Computed values

compound & theory & remark & result \\
\hline
amorphous Si0.44N0.25H0.31 (2.262 g/cm3) & r²SCAN with HSE06's shift & a learned potential made the glass; this method failed a lab check: refractive index & optical constant n at 633 nm 2.684 \\
amorphous Co56Zr18Ta17Cu9 & r²SCAN & a learned potential made the glass & density 10.15 g/cc; mean coordination number (MCN) 12.3; mean bond distance 2.712 Å; energy of formation from the elements -0.00143 eV atom⁻¹ \\
amorphous Te43Ge40As10S7 & r²SCAN+rVV10 & a learned potential made the glass & density 5.168 g/cc; E-modulus 27.1 GPa; mean coordination number (MCN) 2.92; mean bond distance 2.593 Å; energy of formation from the elements 0.0297 eV atom⁻¹ \\
amorphous La2O3-Nb2O5-TiO2 (molar ratio 39.2:27.5:33.3) & r²SCAN+rVV10 & a learned potential made the glass & density 5.387 g/cc; E-modulus 88.5 GPa; average cation coordination 6.52; mean bond distance 2.257 Å; energy of formation from the elements -3.42 eV atom⁻¹ \\